Simulation summary

DFT (PBEsol) predicts that the (100) surface of CaCoPdGe2 (I-4m2) (6.1 Å film) (remark: doubtful) has a net magnetization of 0.0 μB per atom.